First-principles data

## AlGa2Sr (space group Pnma)
DFT (r2SCAN) results
shear modulus: 42.6 GPa
Young's modulus: 102 GPa
Poisson ratio: 0.20
density: 4.63 g/cm³
hydrostatic bulk modulus: 55.9 GPa
universal anisotropy index: 0.23

## KAg2PSeS3 (space group Cm)
DFT (r2SCAN) results
shear modulus: 13.4 GPa
Young's modulus: 36.2 GPa
Poisson ratio: 0.35
density: 4.07 g/cm³
hydrostatic bulk modulus: 35.5 GPa
universal anisotropy index: 1.3

## ZnPt5V4 (space group P4/mmm)
DFT (r2SCAN) results
shear modulus: 118 GPa
Young's modulus: 299 GPa
Poisson ratio: 0.27
density: 14.5 g/cm³
hydrostatic bulk modulus: 212 GPa
universal anisotropy index: 0.76

## PaCs3Se8 (space group I-42m)
r²SCAN+rVV10 results
shear modulus: 9.0 GPa
Young's modulus: 23.3 GPa
Poisson ratio: 0.29
density: 4.91 g/cm³
hydrostatic bulk modulus: 18.6 GPa
universal anisotropy index: 1.0